## Pt5TlAs in P4/mmm, r2SCAN structure
PBEsol + Boltzmann transport with a constant mean free path results
remark: the same calculation in r2SCAN missed its lab check
apparent carrier concentration from the magnitude of the mean Hall coefficient at 295 K: 1.10 ×10²² cm⁻³
Hall-effect mobility at 295 K per nm of carrier mean free path: 1.59 cm² V⁻¹ s⁻¹

## amorphous HfO2 with 6.7 OH per nm², reaction SiMe3Cl → SiMe3* + Cl* (SiMe3Cl = chlorotrimethylsilane), 1.19 nm² cell, gas at 10 Pa
transition-state theory on r²SCAN+rVV10 results
remark: this method missed its lab check on sticking probabilities; a lower path may exist; one patch of a glass that a learned potential made; the product can fall back, so it assumes a further step that takes 1 s; with estimated vibrations
log10 of the net rate per site in s⁻¹ at 150 °C, for this reaction in the absence of competing ones: -2.9
log10 of the net rate per site in s⁻¹ at 250 °C, for this reaction in the absence of competing ones: -2.5
log10 of the net rate per site in s⁻¹ at 350 °C, for this reaction in the absence of competing ones: -2.3
log10 of the net rate per site in s⁻¹ at 450 °C, for this reaction in the absence of competing ones: -3.0

## vapor-phase conversion of RhCl3 and Zn(C2H5)2 into Rh(C2H5)Cl2 and Zn(C2H5)Cl by exchange of ligands
ωB97M-V//ωB97X-D3(BJ) results
remark: not checked against measurements; a ground state's spin is unsure
enthalpy of reaction at 298 K: -191.5 kJ mol⁻¹
Gibbs free energy of reaction at 100 °C and 1 bar: -187.5 kJ mol⁻¹
Gibbs free energy of reaction at 200 °C and 1 bar: -187.2 kJ mol⁻¹
Gibbs free energy of reaction at 300 °C and 1 bar: -186.9 kJ mol⁻¹
Gibbs free energy of reaction at 400 °C and 1 bar: -186.7 kJ mol⁻¹

## bare (0001) face of beta-Si$_{3}$N$_{4}$, surface N atom (bonded to 3 Si; level with the surface's top heavy atom; one of 3 alike)
PBEsol ΔSCF on r²SCAN+rVV10 geometries results
remark: its lab check passed, but had no case like this; the surface is metastable, as it has a lower form
N 1s core-electron binding energy (CEBE) relative to vacuum after calibration to a single measured line: 404.23 eV
E$_{B}$(N 1s) − E$_{B}$(substrate N 1s): 1.42 eV

## amorphous SiO2 with 4.1 OH per nm², reaction O-H* + Ru(tmm)(CO)3 → O-Ru(CO)3(tmm·H)* (Ru(tmm)(CO)3 = tricarbonyl(trimethylenemethane)ruthenium) at a full inhibitor layer of benzotriazole (bound by benzotriazole + OH* → C6H4N3* + H2O; 2.1 per nm²), less one molecule per cell,, 1.45 nm² cell
r²SCAN+rVV10 results
remark: not checked against measurements; one patch of a glass that a learned potential made; the reference layer relaxed to a lower form; the slab has a lower form
reaction energy with the products still adsorbed, referenced to the separated reactants: -0.75 eV

## P21/c Hf$_{0.5}$Zr$_{0.5}$O$_{2}$ with 18.8% of the cations replaced by Sb, charge-balanced by O vacancies at 4.69% site concentration, zero external stress, random alloy modelled by one Hf$_{13}$Zr$_{13}$Sb$_{6}$O$_{61}$ SQS
r²SCAN+rVV10 results
remark: not checked against measurements
relative energy (polar Pca2_1 phase = 0): 4.3 meV per formula unit

## ScOsB$_{2}$ in No. 62, r²SCAN geometry, b < a < c setting
r²SCAN with spin–orbit coupling + Boltzmann transport with a constant mean free path results
remark: the same calculation in r2SCAN missed its lab check
ordinary low-field Hall coefficient R$_{H}$ for B ∥ a at 295 K (negative for electrons): -18.1 ×10⁻¹⁰ m³/C
ordinary Hall coefficient for B ∥ b and ω$_{cτ}$ ≪ 1 at 295 K (R$_{H}$ < 0 for electrons): 6.43 ×10⁻¹⁰ m³/C
low-field ordinary Hall coeff. (295 K, B ∥ c, n-type negative): 1.63 ×10⁻¹⁰ m³/C
295 K ordinary Hall coeff. (low field, avg. over directions, − for electrons, + for holes): -3.33 ×10⁻¹⁰ m³/C

## Ga$_{2}$O$_{3}$ in the amorphous phase, O atom (bonded to 3 Ga; 2.91 Å from the defect) at interstitial H (charge -1; as a hydroxyl; nearest metals Ga at 2.4 Å, Ga at 2.5 Å, Ga at 2.5 Å, Ga at 2.6 Å and Ga at 2.9 Å)
r2SCAN meta-GGA results
remark: such values missed their lab check; a learned potential made the glass; metals trap two of the electrons, and in HSE06 such forms are almost never as stable as charge +1
C_Q(¹⁷O): 6.48 MHz
asymmetry η$_{Q}$ of the quadrupole coupling tensor: 0.27

## the gas-phase abstraction Pt(CH3)2(cod) + CH3 → Pt(cyclo[CH2CH2CHCHCH2CHCHCH])(CH3)2 + CH4, cod: 1,5-cyclooctadiene
PW6B95-D3(BJ)//ωB97X-D3(BJ) results
remark: the same calculation in ωB97M-V missed its lab check on transition metals' reaction enthalpies
enthalpy of reaction at 298 K: -76.0 kJ mol⁻¹

## amorphous Si$_{2}$N$_{2}$O with one added Ru atom, electron chemical potential at midgap
r²SCAN+rVV10 on r²SCAN geometries results
remark: not checked against measurements; a learned potential made the glass; no lower charge was tried; the guest binds to a flaw of the glass in some cells
most stable charge state: -1 e

## fluorosilicate glass (SiOF) with 7% F (modelled as Si36F8O68), one triplet O2 molecule, at one cell's lowest site, centred 3.15 Å from the nearest atom of the undisturbed glass, closest contact O to O 3.05 Å
r²SCAN on r²SCAN+rVV10 geometries results
remark: not checked against measurements; the glass is a bond-switching model; the search can miss sites where the gas takes an electron or reacts
E(host + dissolved gas) − E(host) − E(free gas): -0.10 eV

## substitutional N on the O site in amorphous In-Ga-O (In:Ga = 3:1), where the host O had one 1.91 Å bond to Ga and three bonds to In of 2.20, 2.21 and 2.33 Å
HSE06 (relaxed in HSE06) results
remark: a learned potential made the glass; not checked against measurements, and a related check on crystals missed; the RPA puts such levels lower in energy; one site in one model
(+/−) thermodynamic transition level below the conduction band edge: 0.69 eV

## hydrogen interstitial (H_i) in a-In-Ga-Zn-O with In:Ga:Zn = 1:1:4, simulation cell of 156 atoms, sample ID 2
HSE06 (relaxed in HSE06) + transition-state theory with r²SCAN prefactors results
remark: a learned potential made the glass; the activation energy is too high, to judge by measurements
log10 D (cm²/s) at 100 °C, q = +1: -18.8
log10 D (cm²/s) at 200 °C, q = +1: -14.9
log10 D (cm²/s) at 300 °C, q = +1: -12.5
log10 D (cm²/s) at 400 °C, q = +1: -10.8

## Pd substituting for one Al atom at a depth of 2.1 Å in Al/Ni-terminated NiAl(110)
rev-vdW-DF2 results
remark: this method missed its lab check on pure metals
ΔE$_{sub}$ (Pd from Pd(s), Al to Al(s)): 1.00 eV
E$_{segr}$ from a like site at 4.2 Å depth to this site (negative if exothermic): 0.21 eV

## tellurium-doped 4H-SiC (P6_3mc) with [Te_Si] = 7.6×10²⁰ cm⁻³ (1.56% of that sublattice), periodic supercell, dopant charge state q = 0, h site next to 4 C, undoped r2SCAN cell parameters, site point group 3m, SOC not included
r2SCAN meta-GGA results
remark: not checked against measurements; another form is close in energy, and other methods may prefer it
energy shift on doping of the lowest component of the split conduction band minimum: -1.063 eV
unfolded spectral weight of the lowest component of the split conduction band minimum: 9 %
ΔE of the second-lowest split CBM level (doped minus undoped): -0.038 eV
unfolded spectral weight of the second-lowest component of the split conduction band minimum: 65 %
energy shift upon doping of the third-lowest level of the split conduction band minimum: 0.046 eV
spectral weight of the third-lowest level into which the conduction band edge splits: 19 %

## zinc-blende Si$_{0.5}$Ge$_{0.5}$, ($\mathrm{B_{Si}}$ + $\mathrm{Va_{Si}}$) complex, an ordered alloy, charge -1, spin 1, about Cs symmetry, nucleus: Si with 4 Ge at 2.40 to 2.41 Å, 6.19 Å from the atom with the most spin, mean of 2 alike
DD-PBE0 on HSE06 geometries results
remark: the isotropic part lacks core polarization
isotropic ²⁹Si hyperfine parameter A$_{iso}$: -5.37 MHz
²⁹Si anisotropic hyperfine parameter b (with A∥ = a + 2b): -1.16 MHz

## aqueous cleavage of the Si-O bond of SiH2(SiH3)-OH (a cluster model of silicon) by F⁻, plus 3 explicit H2O, etchant conc. 1 M, proceeding associatively
ωB97M-V/SMD//B3LYP-D4 results
remark: this method missed its lab check; rough, as its top isn't a saddle
gas-phase electronic contribution to the activation free energy at 25 °C: -10.5 kJ mol⁻¹
continuum solvation contribution to the Gibbs energy of activation at 25 °C: 42.2 kJ mol⁻¹
contribution of the zero-point energy change to the free energy of activation at 25 °C: 1.7 kJ mol⁻¹
thermal enthalpy component of the free energy barrier at 25 °C: -0.2 kJ mol⁻¹
−TΔ‡S (25 °C): 49.7 kJ mol⁻¹

## gaseous Rh(NH2)(OAc)2, name: bis(acetato)(amido)rhodium
r²SCAN-D4//ωB97X-D3(BJ) results
remark: not checked against measurements
IE_v: 7.89 eV
first adiabatic ionization energy: 7.54 eV
EA_vert: 0.77 eV
adiabatic electron affinity (rearranged anion): 1.90 eV
VDE (rearranged anion): 2.98 eV

## one scandium atom on free-standing monolayer 1H-WS$_{2}$ with one tungsten vacancy
RPBE on r²SCAN+rVV10 geometries results
remark: the same calculation in r2SCAN+rVV10 missed its lab check
binding energy at the most stable site, relative to the free atom (positive = bound): 9.56 eV
energy at the most stable site relative to an adatom on the pristine sheet: -8.38 eV

## asymmetric Σ3 [1$\bar{1}$0] tilt grain boundary with (331)/(5 5 11) boundary planes in fcc Ir
PBEsol with spin–orbit coupling + Landauer transport results
remark: the same calculation in r2SCAN missed its lab check
specific resistance (resistance × area): 0.293 fΩ m²
average probability that an electron coming from the (331) grain is reflected: 35.6 %
average probability that an electron coming from the (5 5 11) grain is reflected: 36.1 %
specific Landauer conductance (per unit area): 1.222 ×10¹⁵ S/m²

## diamond cubic Si in Fd-3m, Sc on Si's site, charge +1, Sc relaxed off the site, no free-carrier scattering, 1e20 defects/cm³
r²SCAN + T-matrix and Boltzmann transport results
remark: this method missed its lab check on dopants that give free carriers; rough, as its electronic state depends on the k-points; rough, as an atom is too loosely held to be harmonic; sensitive to a small gap between the defect's levels
k$_{L}$ (T = 200 K): 75.1 W m-1 K-1
k$_{L}$ (T = 400 K): 45.0 W m-1 K-1
k$_{L}$ (T = 600 K): 33.6 W m-1 K-1

## clean W(110) surface, bis(tert-butylimido)bis(dimethylamido)molybdenum adsorbed on a full inhibitor layer of aniline (bound by aniline → C6H6N* + ½ H2; 2.0 per nm²), less one molecule per cell,, 1.48 nm² periodic slab model
optB88-vdW//r²SCAN+rVV10 results
remark: not checked against measurements
energy of molecular adsorption, with negative values meaning bound: -2.26 eV

## polar orthorhombic (Pca21) ZrO$_{2}$ with In on 6.25% of the cation sites and compensating vacancies on 1.56% of the O sites, unstressed, a single quasi-random Zr$_{30}$In$_{2}$O$_{63}$ supercell, uniform P reversal in which polar and spacer layers trade places
DFT-LDA results
remark: not checked against measurements
barrier height for polarization switching: 33.6 meV per formula unit
energy of the switched state relative to the initial state, with the dopant sites unchanged: 11.7 meV per formula unit
spontaneous polarization P$_{s}$ (half the switched charge along c): 52.1 μC/cm2

## oxygen interstitial (O_i) in a-In-Ga-Zn-O with In:Ga:Zn = 1:4:1, at a site where it rests at charge 0 as a peroxide ion, with O bonded to Ga at 1.90 Å, Zn at 2.00 Å, and O bonded to Ga at 2.00 Å, Ga at 2.18 Å, Fermi level at the conduction band minimum, against ½O2
DD-PBE0 results
remark: a learned potential made the glass; not checked against measurements, and a related check on crystals missed; one site in one model
formation energy of the defect in the 0 charge state: 1.40 eV
formation energy of the defect in the -2 charge state: -3.13 eV

## gas-phase DEA channel PH(NH$_{2}$) + e⁻ → PH + NH$_{2}$⁻
r²SCAN-D4//ωB97X-D3(BJ) results
remark: not checked against measurements; a structure keeps a stray imaginary mode
thermodynamic threshold (T = 0 K): 2.64 eV

## reaction of adsorbed MoO(NH)Cl$_{2}$ to form adsorbed MoO(HCl)NCl at the molybdenum/nitrogen-terminated (001) face of beta-phase Mo$_{2}$N
optB88-vdW//rev-vdW-DF2 results
remark: the same calculation in rev-vdW-DF2 missed its lab check
E$_{a}$ from the adsorbed reactant: 2.34 eV

## free-standing (100) slab of antipolar orthorhombic (Pbca) Hf$_{0.5}$Zr$_{0.5}$O$_{2}$ with 3 cation layers, 10.0 x 5.2 x 5.1 Å reference cell for hkl, interleaved Hf and Zr planes, uncovered surfaces
r²SCAN+rVV10 results
remark: not checked against measurements; it may have no barrier to the lower form; only metastable
average M–O_2c bond length at the higher-vacuum-level surface: 1.96 Å
⟨q$_{Bader}$⟩ of O bound to 2 cations at the higher-E$_{vac}$ surface: -1.21 e
average M–O_3c bond length at the higher-vacuum-level surface: 2.20 Å
⟨q$_{Bader}$⟩ of O bound to 3 cations at the higher-E$_{vac}$ surface: -1.36 e

## 2H-AlN, point defect $\mathrm{P_{Al}}$, +2 charge state, 1 × 10²⁰ defects per cm³, excluding scattering by free carriers, isotropic average
HSE06 (partly with r²SCAN force constants) + T-matrix and Boltzmann transport results
remark: the same calculation in r2SCAN missed its lab check on dopants that give free carriers; the defect's scattering is probably a little low
k$_{L}$ (T = 200 K): 471 W m-1 K-1
k$_{L}$ (T = 400 K): 178 W m-1 K-1
k$_{L}$ (T = 600 K): 112 W m-1 K-1

## 2H-WS$_{2}$, point defect $\mathrm{Er_{W}}$
G0W0@r²SCAN + r²SCAN+rVV10 relaxation energies results
remark: the carriers may be the host's own; a doubtful quasiparticle; not converged with the cell's size; not checked against measurements; 4f levels left out
(0/−) thermodynamic transition level above the valence band edge: 0.18 eV

## a-SiCN:H (39 at.% H, Si$_{36}$N$_{22}$C$_{28}$H$_{54}$), reaction Si-CH3 + HF → Si-F + CH4 of one molecule with one Si-CH3 bond, one bond selected for low E$_{TS}$, r = 1.86 Å, θ(Si–C–X) = 110°/111°/112°, nearest neighbors of attacked Si: 2 N and 2 C, of leaving C: 3 H and 1 Si
r²SCAN on r²SCAN+rVV10 geometries results
remark: barely checked against measurements; the glass is a bond-switching model; probably about 0.2 eV too low, to judge by coupled cluster on molecules
energy of the activated complex relative to the free gas and the bare glass: 1.22 eV
ΔE‡ relative to the molecule's lowest minimum beside the bond: 1.42 eV

## amorphous Al$_{2}$O$_{3}$ with a surface fluorine density of 7.2 nm⁻², surface Al atom (bonded to F and 4 O, and to F of the adsorbate; 3.5 Å below the adsorbate-free surface's top heavy atom) beside reacted NF3 (split into NO (with O from the slab, with no bond to the surface) and 3 × F (on Al)), at a coverage of 0.90/nm²
r²SCAN ΔSCF on r²SCAN+rVV10 geometries results
remark: its lab check passed, but had no case like this; one small patch, and a learned potential made the glass; the surface is metastable, as it has a lower form; its calibration, in a metal, may not carry over; other products may be lower
Al 2p3/2 core-level binding energy (CLBE, from the surface's pre-adsorption vacuum level, aligned to one measured peak): 81.69 eV

## sublimation 1/2 Al2(mmp)2Cl4(s) → AlC5Cl2H11O2(g), molecular solid, space group: P21/c, formula units per primitive cell: 2, packing: hypothetical, from the Ga analog
PBE0-D4//rev-vdW-DF2 results
remark: the same calculation in rev-vdW-DF2 missed its lab check on differences between like compounds
static sublimation energy without vibrational contributions: 173.1 kJ mol⁻¹
molar enthalpy of sublimation at T = 298 K, taken as the electronic sublimation energy minus 2RT: 168.1 kJ mol⁻¹